[r²SCAN] one F atom replacing one O atom in amorphous In-Zn oxide (In:Zn atomic ratio 1:2), at an O site originally bonded to Zn at 1.95 Å, In at 2.15 Å, In at 2.23 Å, Zn at 2.46 Å, In at 2.48 Å (remark: a learned potential made the glass; not checked against measurements; one site in one model; one of its charges may have a lower form; in a larger cell the conduction band may take its electrons): transition level below conduction band (+1/-1) = -1.81 eV
[r2SCAN ΔSCF on r2SCAN+rVV10 geometries] α-cristobalite SiO2(101) with 4.9 single silanols per nm², Al atom (in C3H11AlNO3; bonded to H, O and N, and to O of the surface) of the adsorbed product of the step O-AlH2(NMe3)* + O3 → O-AlH(NMe3)(OOOH)* (earlier: AlH3(NMe3) binds at O-H and loses H as H2), coverage 0.61 per nm² (remark: not checked against measurements; the product may have lower forms): core-level Al 2p3/2 binding-energy shift (relative to Al bonded to 3 H and N in gaseous AlH3(NMe3)) = 1.51 eV, initial-state part of the Al 2p3/2 shift (relative to Al bonded to 3 H and N in gaseous AlH3(NMe3)) = 2.02 eV, final-state (screening) part of the Al 2p3/2 shift (relative to Al bonded to 3 H and N in gaseous AlH3(NMe3)) = -0.51 eV
[r²SCAN] Si (space group Fd-3m), interstitial Ar at the Frank partial of interstitial type, Burgers vector 1/3⟨111⟩, line along ⟨110⟩, fault plane (111), core structure: 5/7 ring, with every atom fourfold, one defect per 15.4 Å of line (remark: this method missed its lab check): binding energy to the dislocation (positive if they attract, charge 0) = 3.21 eV, binding energy to the dislocation (positive if they attract, charge -1) = 3.50 eV
[a mean-field microkinetic model on RPBE//rev-vdW-DF2 (worse than guessing on published processes)] thermal ALD cycle Co(CO)3(NO) → purge → SiH3N(CH3)2 → purge for CoSi2 on the Co/Si-terminated (110) surface of CoSi2, doses: 10 Pa for 2 s then 100 Pa for 10 s, with 5 s purges (remark: this model missed its lab check; the model has no sink for the precursor's carbon, so any that stays limits growth; saturation is unsure, as dense layers rebuild the surface; no growth of CoSi2, with solid Si3N4 favoured; that may be false, as this functional puts deposition too far uphill): net Co growth per cycle (100 °C) = 0.00 atoms/nm², net Si growth per cycle (100 °C) = 0.00 atoms/nm², net Co growth per cycle (200 °C) = 0.00 atoms/nm², net Si growth per cycle (200 °C) = 0.00 atoms/nm², net Co growth per cycle (300 °C) = 0.00 atoms/nm², net Si growth per cycle (300 °C) = 0.00 atoms/nm²
[r2SCAN+rVV10] m-phase ZrO2 (P21/c) containing barium at 6.25% and niobium at 12.5% of all cations, stress-free, Zr26Nb4Ba2O64 SQS supercell, one configuration (remark: not checked against measurements): Hill bulk modulus = 131 GPa, Hill shear modulus = 71 GPa
[HSE06 (relaxed in HSE06)] interstitial Cl in a non-crystalline In-Ga-Zn mixed oxide (In:Ga:Zn = 2:3:1 by moles of metal), site average, EF at the conduction-band edge, referenced to ½Cl2 (remark: a learned potential made the glass; not checked against measurements): formation energy (charge -1) = -0.72 eV
[rev-vdW-DF2] reaction 2 Ti(N(CH3)2)2Cl2(g) + 2 SiH4(g) → TiSi2(s) + TiCl4(g) + 4 CH3NCH2(g) + 6 H2(g) (remark: this method missed its lab check, putting depositions too far uphill): electronic reaction energy = 5.47 eV, reaction free energy with each gas at 1 bar (200 °C) = 0.47 eV, reaction free energy with each gas at 1 bar (300 °C) = -0.40 eV, reaction free energy with each gas at 1 bar (400 °C) = -1.28 eV
[r2SCAN+rVV10] AlN(10-10), with one F on each top Al and one H on each top N, surface F atom (bonded to Si of the adsorbate; accepting an H bond from N; 0.9 Å above the adsorbate-free surface's top heavy atom) beside reacted SiH2Cl2 (split into ClFH2Si (with F from the slab, with no bond to the surface) and Cl (on Al)), coverage = 1.08/nm2 (remark: other products may be lower): bond length F-Si (to the adsorbate) = 1.60 Å, hydrogen-bond length from H to its acceptor (accepted from N) = 2.17 Å
[RPBE//rev-vdW-DF2] reaction Al(CH3)3* → Al(CH3)2* + CH3* on Al-terminated γ-TiAl(110) precovered with 8.8 Cl per nm², simulation cell of 1.37 nm² in the surface plane (remark: the surface itself rearranges; the layer rearranges into a lower form than its reference; an adsorbed state may be short-lived; the layer has a lower arrangement that the search missed; counts from the reactant's rearranged layer; the search may have missed a lower arrangement of the layer; may include a further rebuilding of the surface; the layer is metastable; the reactant is unbound in this method, so this means little): activation barrier from the adsorbed reactant = 0.50 eV
[optB86b-vdW] AbbA-BccB-CbbC-AccA-stacked 4-layer InSe, atomic planes listed from the bottom, A/B/C for anions and a/b/c for cations (remark: not checked against measurements; sensitive to the choice of valence shells): interlayer binding energy (per interface) = 18.73 meV/Å²
[LAK on r2SCAN geometries] amorphous In-Zn-O with In:Zn = 1:1, O atom (bonded to 2 In and 2 Zn; 3.53 Å from the defect) at an O vacancy holding one H (charge +1; as H on metal; the missing O was bonded to 1 In and 3 Zn; nearest metals In at 1.8 Å, Zn at 2.1 Å, Zn at 2.3 Å, Zn at 3.1 Å and Zn at 3.3 Å) (remark: such values missed their lab check; a learned potential made the glass; includes a lasting rearrangement of the glass): quadrupole coupling C_Q of ¹⁷O = -3.46 MHz
[HSE] Ga vacancy with added 3 H near the interface of Al2O3 on As-terminated In0.5Ga0.5As(001), distance from interface 1 5.4 Å, within In0.5Ga0.5As, upper (001) face ending in As and adjoining Al2O3 (remark: one site in one model; the defect moves or rebonds away from this site; not checked against measurements): passivation reaction energy (negative if exothermic) exchanging atoms with H2 molecules (Fermi level at mid-gap of In0.5Ga0.5As) = -0.99 eV
[r2SCAN-D4//ωB97X-D3(BJ)] gas-phase ligand exchange Ir(Me-amd)(CO)2 + AlH3 → IrH(CO)2 + AlH2(Me-amd), Me-amd: N,N'-dimethylacetamidinate (remark: not checked against measurements): reaction enthalpy at 298 K = -24.6 kJ/mol
[PBEsol on rescaled r2SCAN geometries] molybdenum phosphide (space group P-6m2, #187), freestanding 1.13 nm thick membrane with (11-20) surface orientation, made, 7 atomic planes, ordered array of 5.6 F adatoms per nm² on the upper surface (remark: this method missed its lab check on elements' work functions): work function (mean of the top and bottom faces) = 5.32 eV
[DD-r2SCAN] monoclinic ZrO2 (space group P21/c), Ca on Zr's site next to interstitial H, in its lowest form at each charge (remark: not checked against measurements): relaxation volume (charge -1, Fermi level at the valence band top) = 8.9 Å³, relaxation volume (charge -1, Fermi level at the conduction band bottom) = 8.6 Å³, slope of the formation energy with tensile biaxial strain in the (001) plane (charge -1, Fermi level at the valence band top) = -172 meV/%, slope of the formation energy with tensile strain under uniaxial stress along [100] (charge -1, Fermi level at the valence band top) = -110 meV/%
[r2SCAN molecular dynamics] OH-terminated a-InGaZnO4, reconstructed, then dosed with HCl at 1.7 nm⁻², recoil ejection of Cl from the surface, outermost Cl atom with 1 Cl-Ga bond to the surface, recoil along the outward surface normal, 1.16 nm² cell, 0 K (remark: not checked against measurements; a learned potential made the glass): threshold recoil energy = 5.18 eV, ratio of the threshold recoil energy to the frozen-atom removal energy = 1.13